Calculated properties

* ScInN2 [No. 129]: r2SCAN meta-GGA hole effective mass (harmonic mean over directions) 0.506 m₀
* Ba2SH2 [I4/mmm]: r2SCAN meta-GGA (remark: doubtful) hole effective mass (harmonic mean over directions) 1.876 m₀
* Al4BAs5 [R3m]: DFT (PBEsol) hole effective mass (harmonic mean over directions) 0.175 m₀
* SrAl2TeSe3 [Aem2]: r2SCAN meta-GGA hole effective mass (harmonic mean over directions) 0.701 m₀, G_H 18.39 GPa, VRH Young's modulus 46.00 GPa, frequency of the highest optical mode at Γ in the computed cell 426.6 cm^-1, energy relative to the composition-weighted average of SrAl2Te4 and SrAl2Se4 in their P4/nbm forms 16.88 meV atom⁻¹, Poisson's ratio ν_H in the Hill approximation 0.251
* MgHgTe2 [No. 31]: AM05 hole effective mass (harmonic mean over directions) 0.105 m₀, G_H 10.64 GPa, VRH Young's modulus 28.65 GPa, Poisson's ratio ν_H in the Hill approximation 0.346, v_L (polycrystal) 2.703 km s⁻¹
* HgCd5S3Se3 [No. 156]: WC hole effective mass (harmonic mean over directions) 0.168 m₀
* SnGe2SiO8 [Immm]: r2SCAN meta-GGA hole effective mass (harmonic mean over directions) 1.358 m₀
* Sr2Sb2O2S3 [No. 12]: DFT (PBEsol) hole effective mass (harmonic mean over directions) 0.528 m₀, G_H 26.40 GPa, VRH Young's modulus 67.19 GPa, Poisson's ratio ν_H in the Hill approximation 0.272, v_L (polycrystal) 4.219 km s⁻¹
* RbSnInBr5Cl [No. 1]: HISS (remark: doubtful: the cells may differ in a second way, such as a distortion that only some of them made, so their differences needn't come from the stated change) hole effective mass (harmonic mean over directions) 3.217 m₀, frequency of the highest optical mode at Γ in the computed cell 258.5 cm^-1
* CsRbK2Cd4As4 [No. 12]: HSE12 hole effective mass (harmonic mean over directions) 0.107 m₀
* Na2ZnSnSe2S2 [No. 5]: DFT (PBEsol) (remark: doubtful) hole effective mass (harmonic mean over directions) 1.487 m₀
* CsNaAuBi [No. 40]: DFT (PBEsol) (remark: doubtful) hole effective mass (harmonic mean over directions) 0.551 m₀